DFT results

rigid-ion Morse (force field) gives anatase-type SnO2 (I41/amd) (-1% uniaxial strain along [110]) an energy relative to the unstrained structure of 0.785 meV per atom and a uniaxial tensile stress (negative in compression) of -1.890 GPa. GGA-PBEsol gives a nanosheet of TaIrTe4 (strained +1% along both in-plane axes) an energy relative to the unstrained structure of 2.241 meV per atom and an average in-plane stress (tensile positive) of 0.917 N/m. GGA-PBEsol gives SnGeSi4O12 (C2, monoclinic) (-1.6% biaxial strain parallel to (001)) an energy relative to the unstrained structure of 1.928 meV per atom and an average in-plane normal stress (+ tensile, − compressive) of -1.083 GPa. GGA-PBEsol gives Al5As4Sb (I-4m2, tetragonal) (+1% biaxial strain parallel to (001)) an energy relative to the unstrained structure of 1.435 meV per atom and an average in-plane normal stress (+ tensile, − compressive) of 0.968 GPa. MACE-MPA-0 (machine-learned potential) predicts that VTiNbO6 (Cm, monoclinic) (+3% biaxial strain parallel to (001)) has an energy relative to the unstrained structure of 15.13 meV per atom and an average in-plane normal stress (+ tensile, − compressive) of 6.714 GPa. GFN1-xTB (tight binding) predicts that Ga3Al4P2As5 (Cm) (-1% biaxial strain in the (010) plane) has an energy relative to the unstrained structure of 1.736 meV per atom and an average in-plane normal stress (+ tensile, − compressive) of -1.254 GPa. GGA-PBEsol gives InGaPSb (P3m1, trigonal) (+0.5% biaxial strain parallel to (0001)) an energy relative to the unstrained structure of 0.498 meV per atom and an average in-plane normal stress (+ tensile, − compressive) of 0.650 GPa. MACE-MPA-0 (machine-learned potential) predicts that Ge2SiN4 (P21/m) (+3% biaxial strain in the (001) plane, other dimensions held) has an energy relative to the unstrained structure of 27.34 meV per atom and an average in-plane normal stress (+ tensile, − compressive) of 11.19 GPa. PET-OMat-S (machine-learned potential) gives LaYAl2O6 (R32, rhombohedral) (+2.4% biaxial strain parallel to (0001)) an energy relative to the unstrained structure of 16.24 meV per atom and an average in-plane normal stress (+ tensile, − compressive) of 9.701 GPa. GGA-PBE gives AuCuSn2 (P-3m1, trigonal) (uniaxially strained by -1.5% along [1-100]) an energy relative to the unstrained structure of 0.429 meV per atom and a uniaxial tensile stress (negative in compression) of -0.572 GPa. GGA-PBE gives Sr2HfRuO6 (P4/mmm) (-3% biaxial strain in the (110) plane) (remark: doubtful) an energy relative to the unstrained structure of 33.21 meV per atom. GFN1-xTB (tight binding) predicts that Mo3CrS4Se4 (P3m1, trigonal) (uniaxially strained by +1.6% along [11-20]) (remark: doubtful: it relaxed to a cell whose proportions differ from the given one's by over 8%) has an energy relative to the unstrained structure of 1.537 meV per atom and a uniaxial tensile stress (negative in compression) of 1.721 GPa. WC predicts that PbSbAsO6 (P312, trigonal) (+1% biaxial strain parallel to (0001)) has an energy relative to the unstrained structure of 2.403 meV per atom and an average in-plane normal stress (+ tensile, − compressive) of 2.728 GPa. PET-OMat-S (machine-learned potential) predicts that TaNbMo2Ir4Si4 (Pm, monoclinic) (-1.6% biaxial strain parallel to (001)) has an energy relative to the unstrained structure of 9.818 meV per atom and an average in-plane normal stress (+ tensile, − compressive) of -6.887 GPa. GGA-PBEsol gives Pb3Ge3WO12 (R3, rhombohedral) (+2% (0001) biaxial strain, out-of-plane dimension fixed) an energy relative to the unstrained structure of 2.237 meV per atom and an average in-plane normal stress (+ tensile, − compressive) of 1.192 GPa. PBE+D3(BJ) gives BiSb3Te6 (Cm, monoclinic) (-1.2% biaxial strain parallel to (100)) an energy relative to the unstrained structure of 2.008 meV per atom and an average in-plane normal stress (+ tensile, − compressive) of -0.850 GPa. SevenNet-l3i5+D3(BJ) (machine-learned potential) predicts that Al2ScInN4 (P2/m) (+2.4% uniaxial strain along [001], other dimensions held) has an energy relative to the unstrained structure of 7.577 meV per atom and a uniaxial tensile stress (negative in compression) of 9.904 GPa. r²SCAN gives α-WO3 (P4/nmm, tetragonal) (-1% biaxial strain parallel to (100)) an energy relative to the unstrained structure of 2.160 meV per atom and an average in-plane normal stress (+ tensile, − compressive) of -2.526 GPa. MACE-MPA-0 (machine-learned potential) predicts that In2NAs (R3m, rhombohedral) (+0.8% biaxial strain parallel to (0001)) has an energy relative to the unstrained structure of 1.036 meV per atom and an average in-plane normal stress (+ tensile, − compressive) of 0.926 GPa. MACE-MPA-0 (machine-learned potential) gives GeScInSe4 (I-4m2, tetragonal) (uniaxially strained by -3% along [001]) an energy relative to the unstrained structure of 7.004 meV per atom and a uniaxial tensile stress (negative in compression) of -3.207 GPa. GGA-PBEsol gives MgGeN2 (R3m, rhombohedral) (+1.5% (0001) biaxial strain, out-of-plane dimension fixed) an energy relative to the unstrained structure of 5.645 meV per atom and an average in-plane normal stress (+ tensile, − compressive) of 5.000 GPa. EAM (force field) predicts that 4H hexagonal Ag (+2.4% biaxial strain parallel to (0001)) has an energy relative to the unstrained structure of 9.613 meV per atom and an average in-plane normal stress (+ tensile, − compressive) of 3.575 GPa. PET-OMAD-S (machine-learned potential) predicts that Hg2Zn2SeTe3 (Pm) (-2% biaxial strain in the (001) plane) has an energy relative to the unstrained structure of 6.099 meV per atom and an average in-plane normal stress (+ tensile, − compressive) of -1.684 GPa. SevenNet-l3i5 (machine-learned potential) predicts that alpha-Zn3P2 (uniaxially strained by +0.8% along [100]) has an energy relative to the unstrained structure of 0.289 meV per atom and a uniaxial tensile stress (negative in compression) of 0.603 GPa.